{"compound": "fct PtFe", "method": "phonons alone in PBEsol, with the spins held in order, at 300 K", "electron-phonon resistivity ρ_e-ph at T = 300 K [μΩ-cm]": 3.91, "electron mean free path due to electron-phonon scattering at 300 K [nm]": 34.9}